First-principles data

compound, space group, method, calculated bandgap [eV]
rhombohedral ordered Ga0.2Al0.8As0.6Sb0.4, R3m, HSE06, 1.2